Calculated properties

1. MnAs in No. 62: DFT-PBEsol ΔEf -0.31 eV/atom; vs measured: MnAs (P63/mmc): formation enthalpy = -13.7 kcal/mol (298 K)
2. Al3GaO6 in R3: PBEsol+D3(BJ) (remark: doubtful: it includes the strain energy of another functional's geometry) ΔEf -2.88 eV/atom
3. NiPtCo2Al8 in P422: DFT-PBE ΔEf -0.49 eV/atom
4. Cd₃Br₄Cl₂ in No. 2: r²SCAN+D4 (remark: doubtful: it includes the strain energy of another functional's geometry) ΔEf -1.28 eV/atom
5. Cs₂SnBrClI₄ in No. 107: DFT-PBE ΔEf -1.37 eV/atom
6. ScGaO₃ in No. 155: DFT-PBE (remark: doubtful: it includes the strain energy of another functional's geometry) ΔEf -2.61 eV/atom
7. Bi3SbSe2Te4 in Pm: MACE-MPA-0+D3(BJ) (machine-learned potential) ΔEf -0.28 eV/atom
8. Ti₂CSi in No. 11: AM05 (remark: doubtful: it includes the strain energy of another functional's geometry) ΔEf -0.79 eV/atom
9. MgLiBi in No. 216: PBE+D3(BJ) (remark: doubtful: it includes the strain energy of another functional's geometry) ΔEf -0.29 eV/atom
10. MgBe₃O₄ in No. 156: SevenNet-l3i5 (machine-learned potential) ΔEf -2.57 eV/atom
11. Bi₂InSbTe₆ in No. 8, nanosheet, layer number N = 1: PBE+D3(BJ) ΔEf -0.11 eV/atom
12. SnGe in No. 186: r²SCAN+D3(BJ) (remark: doubtful: it includes the strain energy of another functional's geometry) ΔEf 0.04 eV/atom
13. Fe₃Co₅ in No. 25: DFT-PBE ΔEf -0.01 eV/atom
14. MgZn₄S₄O in No. 44: DFT-r2SCAN ΔEf -1.27 eV/atom
15. orthorhombic GeS, nanosheet, layer number N = 1: rev-vdW-DF2 ΔEf -0.25 eV/atom
16. Ta₂Te in No. 129: SevenNet-l3i5 (machine-learned potential) (remark: doubtful: it includes the strain energy of another functional's geometry) ΔEf -0.23 eV/atom
17. Y₃In₂AlGa₂N₈ in No. 8: DFT-PBEsol ΔEf -0.73 eV/atom
18. In₆Ga₆P₉SbAs₂ in No. 6: DFT (LDA) (remark: doubtful: it includes the strain energy of another functional's geometry) ΔEf -0.24 eV/atom
19. Al₂InGaAs₂Sb₂ in No. 25: PET-MAD-S 1.6 (machine-learned potential) ΔEf -0.34 eV/atom
20. NbPdSi in Pnma: PET-OMAD-S (machine-learned potential) ΔEf -0.77 eV/atom
21. Li₇AgAuN₃ in No. 160: DFT-PBE ΔEf -0.30 eV/atom
22. GeSb₂Se₂Te₂ in No. 160, nanosheet, layer number N = 1: SevenNet-l3i5 (machine-learned potential) (remark: doubtful: it includes the strain energy of another functional's geometry) ΔEf -0.15 eV/atom
23. chalcopyrite CuInSe2 in I-42d: PBE+D3(BJ) (remark: doubtful: it includes the strain energy of another functional's geometry) ΔEf -0.38 eV/atom; vs measured: formation enthalpy = -200 kJ/mol
24. SnPtS₄ in No. 12, nanosheet, layer number N = 1: PBE+D3(BJ) ΔEf -0.42 eV/atom
25. CrB-type ScSi: DFT-PBEsol ΔEf -0.91 eV/atom
26. KRbTa2O6 in C2/m: DFT (LDA) (remark: doubtful: it includes the strain energy of another functional's geometry) ΔEf -3.04 eV/atom
27. YGa₂N₃ in No. 36: DFT-PBEsol ΔEf -0.93 eV/atom
28. YMn2GeC in Cmcm: PET-OMat-S (machine-learned potential) ΔEf -0.47 eV/atom
29. NbAs in No. 109: DFT (LDA) ΔEf -0.77 eV/atom
30. NaSc₃HgSb₄ in No. 215: DFT-PBE ΔEf -0.30 eV/atom
31. chalcopyrite AgAlSe₂ in No. 122: PET-MAD-S 1.6+D3(BJ) (machine-learned potential) ΔEf -0.72 eV/atom
32. Ge₇Si₅ in No. 8: SevenNet-0 (machine-learned potential) ΔEf -0.01 eV/atom